Ni2Ga (C2/m) by DFT-r2SCAN → first-neighbor distance r(Ni–Ga) 2.42 Å, Ni–Ni nearest-neighbor distance 2.46 Å
CsMnSbCl6 (P312) by r²SCAN+U+rVV10 → first-neighbor distance r(Mn–Cl) 2.55 Å, first-neighbor distance r(Sb–Cl) 2.66 Å, first-neighbor distance r(Cs–Cl) 3.43 Å
La$_4$CBiSb (Cmcm) by r²SCAN+rVV10 → first-neighbor distance r(La–C) 2.39 Å, first-neighbor distance r(La–Sb) 3.29 Å, first-neighbor distance r(La–Bi) 3.38 Å
Nb$_8$Li$_7$O$_{24}$ (P1) by DFT-r2SCAN → first-neighbor distance r(Nb–O) 1.83 Å, first-neighbor distance r(Li–O) 1.98 Å
NaFeO2 (Pna21) by r²SCAN+U → first-neighbor distance r(Fe–O) 1.87 Å, first-neighbor distance r(Na–O) 2.29 Å
RuSmGe (P4/nmm) by DFT-r2SCAN → first-neighbor distance r(Ru–Ge) 2.52 Å, first-neighbor distance r(Sm–Ru) 2.99 Å
MoNbTi (Fmm2) by DFT-r2SCAN → first-neighbor distance r(Ti–Mo) 2.65 Å, first-neighbor distance r(Nb–Mo) 2.69 Å
AuPd$_7$P$_2$ (I4/mmm) by DFT-r2SCAN → first-neighbor distance r(Pd–P) 2.36 Å, first-neighbor distance r(Pd–Au) 2.80 Å
NiCuBiO$_4$ (Imma) by r²SCAN+U → first-neighbor distance r(Cu–O) 2.07 Å, first-neighbor distance r(Bi–O) 2.10 Å, first-neighbor distance r(Ni–O) 2.10 Å
La$_3$Ge$_4$ (Immm) by DFT-r2SCAN → Ge–Ge nearest-neighbor distance 2.50 Å, first-neighbor distance r(La–Ge) 3.15 Å
Al$_2$MgY$_3$ (P$\bar{3}$m1) by DFT-r2SCAN → first-neighbor distance r(Y–Al) 3.09 Å, first-neighbor distance r(Y–Mg) 3.18 Å
W2FeRh9 (P4/mmm) by DFT-r2SCAN → first-neighbor distance r(W–Rh) 2.63 Å, Rh–Rh nearest-neighbor distance 2.69 Å, first-neighbor distance r(Fe–Rh) 2.70 Å
OsCeSi$_3$ (I4mm) by DFT-r2SCAN → first-neighbor distance r(Os–Si) 2.34 Å, first-neighbor distance r(Ce–Si) 3.07 Å
ThCe$_5$P$_6$ (C2/m) by DFT-r2SCAN → first-neighbor distance r(Th–P) 2.93 Å, first-neighbor distance r(Ce–P) 2.96 Å
Ga$_2$Ir$_4$CrMg (P4/mmm) by DFT-r2SCAN → first-neighbor distance r(Cr–Ir) 2.60 Å, first-neighbor distance r(Ir–Ga) 2.60 Å, first-neighbor distance r(Mg–Ir) 2.65 Å
CrSnSe3 (R-3) by r²SCAN+rVV10 → first-neighbor distance r(Sn–Se) 2.57 Å, first-neighbor distance r(Cr–Se) 2.58 Å
RbSb$_3$Se$_5$ (P2$_1$/c) by r²SCAN+rVV10 → first-neighbor distance r(Sb–Se) 2.55 Å, first-neighbor distance r(Rb–Se) 3.50 Å
Zn$_2$Ir$_3$Ba (P6/mmm) by DFT-r2SCAN → first-neighbor distance r(Ir–Zn) 2.59 Å, first-neighbor distance r(Ba–Zn) 3.20 Å
Ni$_{18}$Bi$_3$AsS$_{16}$ (I4/mmm) by DFT-r2SCAN → first-neighbor distance r(Ni–S) 2.22 Å, first-neighbor distance r(Ni–As) 2.46 Å, first-neighbor distance r(Bi–Ni) 2.69 Å
CoSeO3·H2O (P21/c) by r²SCAN+U+rVV10 → first-neighbor distance r(H–O) 0.97 Å, first-neighbor distance r(Se–O) 1.67 Å, first-neighbor distance r(Co–O) 2.04 Å
Ti2MnPd (P4/mmm) by DFT-r2SCAN → first-neighbor distance r(Ti–Mn) 2.56 Å, first-neighbor distance r(Ti–Pd) 2.73 Å
HgPbCsBr$_5$ (C2/c) by r²SCAN+rVV10 → first-neighbor distance r(Hg–Br) 2.62 Å, first-neighbor distance r(Pb–Br) 2.91 Å, first-neighbor distance r(Cs–Br) 3.51 Å
MnNa$_2$S$_3$ (C2/m) by DFT-r2SCAN → first-neighbor distance r(Mn–S) 2.37 Å, first-neighbor distance r(Na–S) 2.68 Å
ZnMn$_2$Hf$_3$ (P4/mmm) by DFT-r2SCAN → first-neighbor distance r(Hf–Mn) 2.82 Å, first-neighbor distance r(Hf–Zn) 2.86 Å
Ga$_7$NiSr$_2$ (P$\bar{4}$m2) by DFT-r2SCAN → Ga–Ga nearest-neighbor distance 2.51 Å, first-neighbor distance r(Ni–Ga) 2.51 Å, first-neighbor distance r(Sr–Ga) 3.29 Å
ScBi$_2$K$_3$Te$_6$ (C2/m) by r²SCAN+rVV10 → first-neighbor distance r(Sc–Te) 2.97 Å, first-neighbor distance r(Bi–Te) 3.14 Å, first-neighbor distance r(K–Te) 3.45 Å
UDy$_2$Ca$_3$N$_6$ (C2/m) by DFT-r2SCAN → first-neighbor distance r(U–N) 2.21 Å, first-neighbor distance r(Dy–N) 2.41 Å, first-neighbor distance r(Ca–N) 2.50 Å
TcRb$_3$O$_3$ (Cmcm) by DFT-r2SCAN → first-neighbor distance r(Tc–O) 1.83 Å, first-neighbor distance r(Rb–O) 2.84 Å
Ba$_2$B$_{12}$H$_{12}$ (Fm$\bar{3}$) by DFT-r2SCAN → first-neighbor distance r(B–H) 1.21 Å, first-neighbor distance r(Ba–H) 2.86 Å
BaAuAs (P-6m2) by r²SCAN+rVV10 → first-neighbor distance r(Au–As) 2.61 Å, first-neighbor distance r(Ba–As) 3.47 Å
BeSrAs$_2$ (Fmm2) by DFT-r2SCAN → first-neighbor distance r(Be–As) 2.36 Å, As–As nearest-neighbor distance 2.47 Å, first-neighbor distance r(Sr–As) 3.15 Å
Ca3Co2Si4O14 (C2/c) by r²SCAN+U → first-neighbor distance r(Si–O) 1.60 Å, first-neighbor distance r(Co–O) 1.85 Å, first-neighbor distance r(Ca–O) 2.29 Å